Computed values

formula, system, method, remark, stable charge state across the band gap of monolayer WS2 [e]
"substitutional Cl at a non-bridging O site bonded to one Hf, near the interface of amorphous HfO2 on single-layer WS2", 2.0 Å into the amorphous HfO2 from interface 1, HSE06+D3(BJ), one site in one model; shallow levels aren't counted, 0.00